Simulation summary

LAK on r2SCAN geometries gives an H atom (of a hydroxyl; nearest O at 0.993 and 1.67 Å; its O has Ga at 1.86 Å (which has 4 O), Zn at 1.95 Å (2 O)) at interstitial H (charge -1; as a hydroxyl; nearest metals Ga at 2.4 Å, Zn at 2.5 Å, Ga at 2.5 Å, Zn at 2.7 Å and Zn at 2.8 Å) in amorphous InGaZnO4 quenched at 3 K/ps (remark: such values missed their lab check, which had only other elements; a learned potential made the glass; it may ionize in a larger cell; metals trap two of the electrons, and in HSE06 such forms are almost never as stable as charge +1; includes a lasting rearrangement of the glass) a C_Q(²H) of 0.204 MHz and a quadrupolar asymmetry parameter ηQ of 0.08.